Calculated properties

GGA-PBEsol gives orthorhombic HfZr3Al12 (Amm2, orthorhombic) (remark: doubtful: it relaxed to a cell whose proportions differ from the given one's by over 8%) a volume per atom of 17 Å3/atom.